A-type Pr2O3 (P-3m1), electrons | HSE06 | Seebeck coefficient at 900 K and a carrier concentration of 1e+18 cm⁻³ -701 μV K⁻¹ | Seebeck coefficient at 900 K and a carrier concentration of 1e+19 cm⁻³ -503 μV K⁻¹ | Seebeck coefficient at 900 K and a carrier concentration of 1e+20 cm⁻³ -311 μV K⁻¹ | Seebeck coefficient at 900 K and a carrier concentration of 1e+21 cm⁻³ -158 μV K⁻¹
scheelite samarium vanadate | r²SCAN | specific heat at constant volume at 298 K 0.419 J/(g K)
MgCu2SiSeS3 (Cm), for T = 600 K | r²SCAN | phonon frequency below which 50% of the heat is carried 35 cm⁻¹ | phonon frequency below which 90% of the heat is carried 90 cm⁻¹
CaSr2Se3 (Immm) | r²SCAN+rVV10 | rms displacement of Se along the a axis at 298 K 0.093 Å | rms displacement of Se along the b axis at 298 K 0.095 Å | Se c-axis RMS displacement at 298 K 0.093 Å
Ru2Ge3 (Pbcn) | r²SCAN | average frequency weighted by the Ru partial VDOS 203 cm⁻¹ | average frequency weighted by the Ge partial VDOS 187 cm⁻¹
Al2GaTe3 (C2/m), electron transport | HSE06+SOC | Seebeck coefficient at 900 K and a carrier concentration of 1e+18 cm⁻³ -694 μV K⁻¹ | Seebeck coefficient at 900 K and a carrier concentration of 1e+19 cm⁻³ -496 μV K⁻¹ | Seebeck coefficient at 900 K and a carrier concentration of 1e+20 cm⁻³ -302 μV K⁻¹ | Seebeck coefficient at 900 K and a carrier concentration of 1e+21 cm⁻³ -130 μV K⁻¹
ZnBe2Se3 (Cc), holes | r²SCAN+SOC | maximum S²σ/τ at 600 K for abs(S) ≥ 100 μV/K 26 ×10¹⁰ W/(m K² s)
BaCr2S4 (Pmmn), at 300 K | r²SCAN | phonon frequency below which 50% of the heat is carried 85 cm⁻¹ | phonon frequency below which 90% of the heat is carried 193 cm⁻¹
CaCsPS4 (P21/m) | r²SCAN+rVV10 | heat of formation -1.37 eV per atom
epsilon-diiron nitride | r²SCAN | average second-order on-site IFC of Fe atoms 150 N/m | average second-order on-site IFC of N atoms 194 N/m
brenkite (Ca2CO3F2), electron transport | HSE06+SOC | Seebeck coefficient at 900 K and a carrier concentration of 1e+18 cm⁻³ -809 μV K⁻¹ | Seebeck coefficient at 900 K and a carrier concentration of 1e+19 cm⁻³ -610 μV K⁻¹ | Seebeck coefficient at 900 K and a carrier concentration of 1e+20 cm⁻³ -412 μV K⁻¹ | Seebeck coefficient at 900 K and a carrier concentration of 1e+21 cm⁻³ -210 μV K⁻¹
PdMg2O4 (Cmmm), for T = 600 K | r²SCAN | median mean free path Λ of thermal energy carriers 14 nm | v_median of heat-carrying phonons 3.9 km/s | κ-weighted median phonon relaxation time 3.1 ps
double perovskite SnMgLa2O6 | r²SCAN | strongest infrared line wavenumber 358 cm⁻¹ | IR intensity of the most intense mode 1266 km/mol | infrared intensity sum 8072 km/mol | highest polar longitudinal optical phonon frequency 652 cm⁻¹
Ni4DyB (P6/mmm) | r²SCAN | energy of the highest-frequency phonon mode 79 meV
ZnBa2SbAs (P21/m) | r²SCAN+rVV10 | high-frequency edge of the phonon DOS 267 cm⁻¹ | frequency of the highest longitudinal optical (LO) mode at the Γ point 267 cm⁻¹ | first moment of the normalized phonon density of states 105 cm⁻¹ | Debye temperature from the first moment of the phonon density of states 201 K | width of the largest phonon bandgap 69 cm⁻¹ | vibrational zero-point energy 19.5 meV atom⁻¹
CaZn2F6 (C2/m), holes | r²SCAN+SOC | Seebeck coefficient at 900 K and a carrier concentration of 1e+18 cm⁻³ 865 μV K⁻¹ | Seebeck coefficient at 900 K and a carrier concentration of 1e+19 cm⁻³ 667 μV K⁻¹ | Seebeck coefficient at 900 K and a carrier concentration of 1e+20 cm⁻³ 469 μV K⁻¹ | Seebeck coefficient at 900 K and a carrier concentration of 1e+21 cm⁻³ 271 μV K⁻¹